Computed values

formula & symmetry & system & theory & remark & result \\
\hline
trigonal In$_{3}$Al$_{2}$GaN$_{6}$ & P31m & - & AM05 & - & electron effective mass m* 0.13 mₑ \\
tetragonal WSi2 & I4/mmm & (101) surface, 9.0 Å film & AM05 & doubtful: it includes the strain energy of another functional's geometry & γ$_{surf}$ 2.55 J/m² \\